crystal, space group, system, method, remark, result
monoclinic NbPt4Pd2, "C2/m, no. 12", "(100)-oriented surface, film thickness 8.7 Å", HSE, -, work function Φ 4.9 eV
monoclinic RhTeCl, "C2/m, no. 12", "two-dimensional (2D) nanosheet, 3-layer", r²SCAN+rVV10, -, me* 0.62 m0
PdPtGe, I-4m2, "Co substituting for Pt, 12.5% Co", r²SCAN, -, density of states within about 0.4 eV of the Fermi energy 0.390 states/eV per atom
triclinic ZnMnSiO5, "P-1, no. 2", "Fe_{Mn} defect (site 1 of 2), 1 out of 4", HSE, not the ground state, calculated width of the largest electronic gap close to EF 2.464 eV; calculated gap between the highest occupied and lowest unoccupied levels 2.464 eV; cell spin magnetic moment 13 μ_B; largest local spin magnetic moment μ_spin 3.362 μ_B
tetragonal ordered GaP0.75Sb0.25, "I-42m, no. 121", "(100)-oriented surface, film thickness 14.0 Å", GGA-PBEsol, -, surface energy per unit area 1.2 J/m2
monoclinic CsRbH2BrCl3, "C2, no. 5", -, GGA-PBEsol, -, bulk modulus K 13 GPa
tetragonal CaMnSb2, "P4/nmm, no. 129", "(100)-oriented surface, film thickness 8.6 Å", PBEsol+DMFT, not the ground state, largest persistent d-electron local moment in the paramagnet 3.224 μ_B; max. instantaneous d moment 3.421 μ_B
tetragonal BaAg2InSe4, "I-42m, no. 121", "V_{In}[0] defect, 32-atom host supercell", optB88-vdW, -, density of states within about 0.4 eV of the Fermi energy 0.418 states/eV per atom
tetragonal MgLuNO, "P4/mmm, no. 123", -, HISS, -, volume 12 Å3/atom
hexagonal SrMg5, "P6/mmm, no. 191", "Ba_{Sr} defect, 1 out of 12", TM, -, density of states within about 0.4 eV of the Fermi energy 0.598 states/eV per atom
BaSrTa2Ir2, P4mm, -, r²SCAN, -, volume 27 Å3/atom
tetragonal Co3Pt4Cu, "P4/mmm, no. 123", "(110)-oriented surface, film thickness 9.5 Å", GGA-PBEsol, -, magnetic moment per atom 0.9 Bohr magnetons per atom